DFT results

Calculations on triclinic MnO2F4 (space group P-1) with r2SCAN+rVV10 yield an average atomic basin volume of manganese from Bader analysis of 6.8 Å3, an average atomic basin volume of oxygen from Bader analysis of 12.9 Å3 and an average atomic basin volume of fluorine from Bader analysis of 13.8 Å3.

Calculations on rhombohedral Al3CuCs2F12 (space group R-3m) with DFT (r2SCAN) yield an average atomic basin volume of cesium from Bader analysis of 34.9 Å3, an average atomic basin volume of copper from Bader analysis of 12.8 Å3, an average atomic basin volume of aluminum from Bader analysis of 3.0 Å3 and an average atomic basin volume of fluorine from Bader analysis of 13.7 Å3.

Calculations on orthorhombic Co8PrP5 (space group Pmmn) with DFT (r2SCAN) yield an average atomic basin volume of praseodymium from Bader analysis of 18.4 Å3, an average atomic basin volume of cobalt from Bader analysis of 10.2 Å3 and an average atomic basin volume of phosphorus from Bader analysis of 14.0 Å3.

With DFT (r2SCAN), we obtain for cubic NbHoBa2O6 (space group Fm-3m) an average atomic basin volume of barium from Bader analysis of 22.9 Å3, an average atomic basin volume of holmium from Bader analysis of 12.4 Å3, an average atomic basin volume of niobium from Bader analysis of 8.7 Å3 and an average atomic basin volume of oxygen from Bader analysis of 13.9 Å3.

Calculations on trigonal CeAgRbF6 (space group P312) with DFT (r2SCAN) yield an average atomic basin volume of rubidium from Bader analysis of 27.8 Å3, an average atomic basin volume of silver from Bader analysis of 21.1 Å3, an average atomic basin volume of cerium from Bader analysis of 15.9 Å3 and an average atomic basin volume of fluorine from Bader analysis of 18.2 Å3.

With r2SCAN+rVV10, we obtain for C7H6HgI2N2 (space group P21/c) an average atomic basin volume of mercury from Bader analysis of 26.4 Å3, an average atomic basin volume of carbon from Bader analysis of 10.2 Å3, an average atomic basin volume of nitrogen from Bader analysis of 14.0 Å3, an average atomic basin volume of hydrogen from Bader analysis of 6.4 Å3 and an average atomic basin volume of iodine from Bader analysis of 48.8 Å3.

With DFT (r2SCAN), we obtain for orthorhombic In2Zn2Ti3 (space group Cmmm) an average atomic basin volume of titanium from Bader analysis of 13.1 Å3, an average atomic basin volume of zinc from Bader analysis of 16.9 Å3 and an average atomic basin volume of indium from Bader analysis of 24.1 Å3.

Calculations on monoclinic In2MnSbSe6 (space group C2/c) with r2SCAN+rVV10 yield an average atomic basin volume of manganese from Bader analysis of 11.7 Å3, an average atomic basin volume of indium from Bader analysis of 21.2 Å3, an average atomic basin volume of antimony from Bader analysis of 22.1 Å3 and an average atomic basin volume of selenium from Bader analysis of 31.7 Å3.